{"formula": "Si(100)-(2×1) fully terminated by H–Si–Si–OH dimers, all oriented the same way along the row", "case": "reaction O-H* + MgCp2 → O-Mg(C5H5)* + CpH (first ligand exchange), A_cell = 1.18 nm²", "xc": "HSE06-D3(BJ)//r²SCAN+rVV10", "remark": "not checked against measurements; a ligand has slipped in that state", "ΔE_ads of the pre-reaction complex (negative when bound) [eV]": -0.82}